Computed values

Crystal & Space group & Case & Functional & Remark & Result \\
\hline
alpha-PbO2-type GeO2 & - & (001)-oriented surface, 4.8 Å thick layer & PBE0@PBE & - & ionization energy 9.50 eV \\
Mg3MnO4 & C2/m & - & PBEsol & - & largest spin moment on one atom 4.032 μB \\
ordered Cd0.8Zn0.2Se & Cm & - & PW91 & - & electron effective mass 0.06 electron masses \\
Sc8CuAg3Al4 & Pm-3m & - & SevenNet-l3i5 (machine-learned potential) & - & bulk modulus 77 GPa \\
Fe2CoNi & P4/mmm & (110)-oriented surface, 6.2 Å thick layer & LDA & - & work function 4.93 eV \\
alpha-LiGaO2 & R-3m & neutral Li-on-Ga antisite, 28-atom cell, from the pure elements & PBE & doubtful: it includes the strain energy of another functional's geometry & formation energy 3.74 eV \\
LaCrGe3 & P63/mmc & point defect W_Cr, W doping level: 16.7% & PBEsol & - & lattice constant a 6.147 Å; lattice constant c 5.678 Å; mean distance from the doped site to its 6 nearest neighbours 2.559 Å; change in volume per atom 1.157 % \\
L12 Ag3In & - & (111)-oriented surface, 4.9 Å thick layer & r2SCAN+D4 & - & work function 4.22 eV \\
MoAlB MAB phase & Cmcm & - & r2SCAN+D3(BJ) & - & density of states within about 0.4 eV of the Fermi level 0.200 states/eV per atom \\
fluorite CdF2 & - & - & r2SCAN & - & hole mass (harmonic mean over directions) 2.754 m_e \\
NaZnSb & - & (100) film, about 9 Å thick, with Hg for the outermost Zn & PBE & - & mean distance to the nearest neighbour 2.941 Å; height between the outermost atoms 6.865 Å; distance from a replaced site to the nearest atom of the rest of the film 2.776 Å \\
Sn2S3Se & Cm & - & PBE+D3(BJ) & - & lattice constant a 13.37 Å; lattice constant b 3.713 Å; lattice constant c 6.420 Å; density 4.895 g/cm³; mean distance to the nearest neighbour 2.606 Å; β of the conventional cell 118.6 ° \\